Calculated properties

1. Yb₂ScNbO₆ (space group Fm3̄m): r²SCAN electrons per atom (filled shells, Yb 5d) 0.7, band centre from the valence band top (filled shells, Yb 5d) -5.69 eV, electrons per atom (filled shells, Yb 4f) 13.9, band centre from the valence band top (filled shells, Yb 4f) -0.06 eV, electrons per atom (filled shells, Sc 3d) 1.3, band centre from the valence band top (filled shells, Sc 3d) -6.05 eV
2. BaAlNbO5 (space group C2/c): r²SCAN electrons per atom (filled shells, O 2p) 5.1, band centre from the valence band top (filled shells, O 2p) -1.98 eV
3. MgMnPt₂ (space group Cmmm): r²SCAN electrons per atom (filled shells, Mn 3d) 5.5, band centre from the Fermi level (filled shells, Mn 3d) -2.98 eV, electrons per atom (filled shells, Pt 5d) 9.3, band centre from the Fermi level (filled shells, Pt 5d) -3.38 eV
4. La₂CoRu (space group P2₁/m): r²SCAN electrons per atom (filled shells, La 5d) 2.2, band centre from the Fermi level (filled shells, La 5d) -1.81 eV, electrons per atom (filled shells, La 4f) 0.2, band centre from the Fermi level (filled shells, La 4f) -1.51 eV, electrons per atom (filled shells, Co 3d) 7.7, band centre from the Fermi level (filled shells, Co 3d) -2.29 eV
5. C₁₄H₁₀Br₂CuN₄ (space group P2₁/c): r²SCAN+rVV10 electrons per atom (filled shells, H 1s) 0.6, band centre from the valence band top (filled shells, H 1s) -6.49 eV, electrons per atom (filled shells, Br 4p) 5.6, band centre from the valence band top (filled shells, Br 4p) -1.54 eV
6. SrPdZnGa (space group R3m): r²SCAN electrons per atom (filled shells, Pd 4d) 9.5, band centre from the Fermi level (filled shells, Pd 4d) -3.16 eV, electrons per atom (filled shells, Zn 3d) 10, band centre from the Fermi level (filled shells, Zn 3d) -7.34 eV, electrons per atom (filled shells, Ga 4s) 1.5, band centre from the Fermi level (filled shells, Ga 4s) -6.13 eV
7. C₂₂H₂₀CdN₆O₁₀ (space group P1̄): r²SCAN+rVV10 electrons per atom (filled shells, N 2p) 3.6, band centre from the valence band top (filled shells, N 2p) -4.93 eV, electrons per atom (filled shells, H 1s) 0.6, band centre from the valence band top (filled shells, H 1s) -6.69 eV
8. monoclinic potassium hexabromotellurate(IV): r²SCAN+rVV10 electrons per atom (filled shells, K 3p) 6.0, band centre from the valence band top (filled shells, K 3p) -12.38 eV, electrons per atom (filled shells, Te 5s) 2.0, band centre from the valence band top (filled shells, Te 5s) -10.83 eV, electrons per atom (filled shells, Te 5p) 2.9, electrons per atom (filled shells, Br 4p) 5.4
9. CsYPtTe₃ (space group P2₁/m): r²SCAN+rVV10 electrons per atom (filled shells, Cs 5p) 6.0, band centre from the Fermi level (filled shells, Cs 5p) -9.63 eV, electrons per atom (filled shells, Y 4d) 2.0, electrons per atom (filled shells, Pt 5d) 8.9, band centre from the Fermi level (filled shells, Pt 5d) -4.00 eV, electrons per atom (filled shells, Te 5s) 1.8
10. Y2TaPt4Ga3 (space group P-4m2): r²SCAN electrons per atom (filled shells, Y 4d) 1.9, band centre from the Fermi level (filled shells, Y 4d) -2.61 eV, electrons per atom (filled shells, Ta 5d) 3.9, band centre from the Fermi level (filled shells, Ta 5d) -2.81 eV, electrons per atom (filled shells, Pt 5d) 8.9, band centre from the Fermi level (filled shells, Pt 5d) -4.06 eV
11. C₅H₈N₄O (space group P2₁/c): r²SCAN+rVV10 electrons per atom (filled shells, C 2p) 2.5, band centre from the valence band top (filled shells, C 2p) -5.47 eV, electrons per atom (filled shells, H 1s) 0.5, band centre from the valence band top (filled shells, H 1s) -6.62 eV, electrons per atom (filled shells, O 2p) 4.7, band centre from the valence band top (filled shells, O 2p) -3.25 eV
12. LiCaAl₃N₄ (space group I4₁/a): r²SCAN electrons per atom (filled shells, Al 3p) 0.9, band centre from the valence band top (filled shells, Al 3p) -3.22 eV, electrons per atom (filled shells, N 2p) 4.7, band centre from the valence band top (filled shells, N 2p) -2.22 eV
13. TiPd₆Te (space group P4/mmm): r²SCAN electrons per atom (filled shells, Ti 3d) 2.6, band centre from the Fermi level (filled shells, Ti 3d) -2.66 eV, electrons per atom (filled shells, Pd 4d) 9.3, band centre from the Fermi level (filled shells, Pd 4d) -2.96 eV, electrons per atom (filled shells, Te 5s) 1.8, band centre from the Fermi level (filled shells, Te 5s) -12.30 eV
14. Ba₃Cu₂Sb₄ (space group C2/m): r²SCAN+rVV10 electrons per atom (filled shells, Ba 5p) 6.0, band centre from the Fermi level (filled shells, Ba 5p) -13.64 eV, electrons per atom (filled shells, Cu 3d) 9.8, band centre from the Fermi level (filled shells, Cu 3d) -2.84 eV, electrons per atom (filled shells, Sb 5s) 1.8, band centre from the Fermi level (filled shells, Sb 5s) -9.03 eV
15. Au8Al2Si (space group Immm): r²SCAN electrons per atom (filled shells, Au 5d) 9.7, band centre from the Fermi level (filled shells, Au 5d) -5.15 eV, electrons per atom (filled shells, Al 3p) 2.6, band centre from the Fermi level (filled shells, Al 3p) -4.32 eV, electrons per atom (filled shells, Si 3p) 3.1, band centre from the Fermi level (filled shells, Si 3p) -4.85 eV
16. Ca3ZnIn3 (space group C2/m): r²SCAN electrons per atom (filled shells, Zn 3d) 10, band centre from the Fermi level (filled shells, Zn 3d) -7.33 eV, electrons per atom (filled shells, In 5s) 1.5, band centre from the Fermi level (filled shells, In 5s) -5.38 eV, electrons per atom (filled shells, In 5p) 3.0, band centre from the Fermi level (filled shells, In 5p) -1.67 eV
17. SrEu₂NpO₆ (space group C2/m): r²SCAN+U electrons per atom (filled shells, Np 5f) 3.6, band centre from the Fermi level (filled shells, Np 5f) -2.13 eV, electrons per atom (filled shells, O 2p) 4.8, band centre from the Fermi level (filled shells, O 2p) -3.48 eV
18. Mg₁₄ZrNi (space group P6̄m2): r²SCAN electrons per atom (filled shells, Zr 4d) 4.1, band centre from the Fermi level (filled shells, Zr 4d) -0.98 eV, electrons per atom (filled shells, Ni 3d) 9.1, band centre from the Fermi level (filled shells, Ni 3d) -1.14 eV
19. LuVF7 (space group P21/m): r²SCAN+U electrons per atom (filled shells, Lu 5d) 0.9, band centre from the valence band top (filled shells, Lu 5d) -4.50 eV, electrons per atom (filled shells, Lu 4f) 14, band centre from the valence band top (filled shells, Lu 4f) -1.97 eV, electrons per atom (filled shells, V 3d) 2.7, band centre from the valence band top (filled shells, V 3d) -4.00 eV
20. Cu₆Ga (space group R3̄): r²SCAN electrons per atom (filled shells, Cu 3d) 9.8, band centre from the Fermi level (filled shells, Cu 3d) -3.10 eV, electrons per atom (filled shells, Ga 4s) 1.2, band centre from the Fermi level (filled shells, Ga 4s) -7.35 eV, electrons per atom (filled shells, Ga 4p) 2.8, band centre from the Fermi level (filled shells, Ga 4p) -4.47 eV
21. MgZn₆Ga₆ (space group P6/mmm): r²SCAN electrons per atom (filled shells, Zn 3d) 10, band centre from the Fermi level (filled shells, Zn 3d) -8.16 eV, electrons per atom (filled shells, Ga 4s) 1.5, band centre from the Fermi level (filled shells, Ga 4s) -6.02 eV, electrons per atom (filled shells, Ga 4p) 2.6, band centre from the Fermi level (filled shells, Ga 4p) -4.08 eV
22. Tl3InSn3S8 (space group R-3m): r²SCAN+rVV10 electrons per atom (filled shells, Sn 5s) 1.4, band centre from the Fermi level (filled shells, Sn 5s) -7.65 eV, electrons per atom (filled shells, Sn 5p) 1.9, electrons per atom (filled shells, S 3p) 4.6, band centre from the Fermi level (filled shells, S 3p) -3.73 eV
23. Ca₂Rh₄SbAs₃ (space group P4̄m2): r²SCAN electrons per atom (filled shells, Rh 4d) 8.4, band centre from the Fermi level (filled shells, Rh 4d) -2.87 eV, electrons per atom (filled shells, Sb 5s) 1.6, band centre from the Fermi level (filled shells, Sb 5s) -10.21 eV, electrons per atom (filled shells, Sb 5p) 3.3, band centre from the Fermi level (filled shells, Sb 5p) -4.29 eV
24. V₄AlC₂Sb (space group P6̄m2): r²SCAN electrons per atom (filled shells, V 3d) 3.9, band centre from the Fermi level (filled shells, V 3d) -2.53 eV, electrons per atom (filled shells, Al 3p) 2.3, band centre from the Fermi level (filled shells, Al 3p) -3.14 eV, electrons per atom (filled shells, C 2p) 3.3, band centre from the Fermi level (filled shells, C 2p) -4.50 eV
25. Ti₃Cu₃N (space group Fd3̄m): r²SCAN electrons per atom (filled shells, Ti 3d) 2.8, band centre from the Fermi level (filled shells, Ti 3d) -2.12 eV, electrons per atom (filled shells, Cu 3d) 9.7, band centre from the Fermi level (filled shells, Cu 3d) -3.37 eV, electrons per atom (filled shells, N 2p) 4.2, band centre from the Fermi level (filled shells, N 2p) -5.32 eV
26. Pt₅RhSe₁₂ (space group C2/m): r²SCAN+rVV10 electrons per atom (filled shells, Pt 5d) 8.4, band centre from the Fermi level (filled shells, Pt 5d) -4.08 eV, electrons per atom (filled shells, Rh 4d) 7.9, band centre from the Fermi level (filled shells, Rh 4d) -2.45 eV, electrons per atom (filled shells, Se 4p) 4.3, band centre from the Fermi level (filled shells, Se 4p) -3.51 eV
27. CsSmSe₂ (space group R3̄m): r²SCAN+rVV10 electrons per atom (filled shells, Cs 5p) 6.0, band centre from the valence band top (filled shells, Cs 5p) -8.17 eV, electrons per atom (filled shells, Sm 5d) 1.8, electrons per atom (filled shells, Se 4p) 4.9, band centre from the valence band top (filled shells, Se 4p) -1.38 eV
28. Sr₅Si₂As₆ (space group Pbam): r²SCAN+rVV10 electrons per atom (filled shells, Si 3p) 2.5, electrons per atom (filled shells, As 4s) 1.7, band centre from the Fermi level (filled shells, As 4s) -10.25 eV, electrons per atom (filled shells, As 4p) 4.4, band centre from the Fermi level (filled shells, As 4p) -2.10 eV
29. YScGa (space group Pnma): r²SCAN electrons per atom (filled shells, Y 4d) 2.0, band centre from the Fermi level (filled shells, Y 4d) -1.29 eV, electrons per atom (filled shells, Sc 3d) 1.7, band centre from the Fermi level (filled shells, Sc 3d) -1.11 eV, electrons per atom (filled shells, Ga 4s) 1.2, band centre from the Fermi level (filled shells, Ga 4s) -6.12 eV
30. La6IrTe5 (space group C2/m): r²SCAN+rVV10 electrons per atom (filled shells, La 5d) 2.1, band centre from the Fermi level (filled shells, La 5d) -2.78 eV, electrons per atom (filled shells, La 4f) 0.2, band centre from the Fermi level (filled shells, La 4f) -2.34 eV, electrons per atom (filled shells, Ir 5d) 7.9, band centre from the Fermi level (filled shells, Ir 5d) -2.75 eV
31. Y2Rh3PtSi4 (space group P-4m2): r²SCAN electrons per atom (filled shells, Si 3p) 2.8, band centre from the Fermi level (filled shells, Si 3p) -3.92 eV
32. Ba6EuCl2F12 (space group P-6): r²SCAN electrons per atom (filled shells, Ba 5p) 5.9, band centre from the valence band top (filled shells, Ba 5p) -14.44 eV, electrons per atom (filled shells, Eu 5d) 0.6, band centre from the valence band top (filled shells, Eu 5d) -7.31 eV, electrons per atom (filled shells, Eu 4f) 7.0, band centre from the valence band top (filled shells, Eu 4f) -0.05 eV